DFT results

Compound & Space group & Case & Functional & Remark & Mean spacing of the layers [Å] \\
\hline
In3GaSe4 & Cm, monoclinic & - & PBE+D3(BJ) & - & 8.231 \\
Ga3Te2Se & C2/m, monoclinic & - & PBE+D3(BJ) & - & 7.239 \\
ZrTiSnSe6 & Cm, monoclinic & - & PBE+D3(BJ) & - & 5.934 \\
HfZrS2Se2 & Cm, monoclinic & - & r2SCAN+D3(BJ) & - & 6.022 \\
TaMoSe4 & Cm, monoclinic & - & PBE+D3(BJ) & - & 6.202 \\
VHfS4 & P2/m & - & PBE+D3(BJ) & - & 5.582 \\
Sn4Se5S3 & Cm, monoclinic & - & r2SCAN+D3(BJ) & - & 6.148 \\
InGaSeTe & Cm, monoclinic & - & rev-vdW-DF2 & - & 4.670 \\
Bi4InSbTe9 & Cm, monoclinic & - & PBE+D3(BJ) & - & 10.02 \\
AuAsP2Se7 & C2 & - & PBE+D3(BJ) & - & 5.824 \\
indium tribromide & C2/m, monoclinic & - & r2SCAN+D3(BJ) & - & 6.348 \\
WMoAs2I2 & Pm, monoclinic & - & PBE+D3(BJ) & - & 12.86 \\
PdTa2S3Se3 & Cm & - & PBE+D3(BJ) & - & 5.879 \\
MnNiCl2I2 & Cm, monoclinic & - & rev-vdW-DF2 & - & 6.192 \\
Hf2ZrTi2S10 & C2 & - & PBE+D3(BJ) & - & 5.653 \\
WMoTe4 & C2/m, monoclinic & - & rev-vdW-DF2 & - & 7.038 \\
MgSn3O4 & Cm, monoclinic & - & PBE+D3(BJ) & - & 11.33 \\
SnPtSe4 & P2/m, monoclinic & - & rVV10 & - & 5.566 \\
Sb4SeTe5 & Cm, monoclinic & - & PBE+D3(BJ) & - & 9.870 \\
SnMoS4 & C2/m & - & PBE+D3(BJ) & - & 5.778 \\
CrNbS4 & Cm, monoclinic & - & PBE+D3(BJ) & - & 5.778 \\
ZrSn2Se6 & C2/m, monoclinic & - & PBE+D3(BJ) & - & 6.004 \\
HfSSe & Cm & - & PBE+D3(BJ) & - & 5.962 \\
Ca2CuO2Br2 & I4/mmm, tetragonal & sheet, 2-layer & PBE+D3(BJ) & doubtful & 8.567 \\
HfPtSe3Te & Pm & - & r2SCAN+D3(BJ) & - & 6.141 \\
TaNbO2S2 & Cm, monoclinic & - & PBE+D3(BJ) & - & 5.673 \\
HfPtS4 & P2/m, monoclinic & - & PBE+D3(BJ) & - & 5.629 \\
Sb4SSe3Te2 & Cm & - & r2SCAN+D3(BJ) & - & 9.790 \\
NbCoTe2 & P2_1/c, monoclinic & - & PBE+D3(BJ) & - & 7.090 \\
W2MoS4Se2 & Cm, monoclinic & - & PBE+D3(BJ) & - & 6.137 \\
NbWS4 & Pm & - & PBE+D3(BJ) & - & 5.879 \\
WTiMo2Te8 & Pm, monoclinic & - & PBE+D3(BJ) & - & 13.07 \\